First-principles data

- TiMo2TaSi4 (space group Pmm2): DFT-PBEsol energy of formation -0.39 eV per atom
- ordered ZnGa1.5Al0.5In (space group Immm): r2SCAN+SOC energy of formation 0.15 eV per atom
- ordered SnSe1.25S0.75 (space group Pm): rVV10 energy of formation -0.37 eV per atom
- ordered TiSi0.5Ge1.5 (space group C2): DFT-PBEsol energy of formation -0.55 eV per atom